First-principles data

We ran HSE06 on K2Na2ThSe4 (C2/m, #12) and found that its computed minimum direct band gap is 3.05 eV, its computed SOC-corrected band gap is 2.95 eV and its computed direct band gap with SOC is 3.00 eV.

When iridium(IV) fluoride (IrF4) (P212121, #19) is calculated with HSE06, the computed minimum direct band gap is 2.20 eV.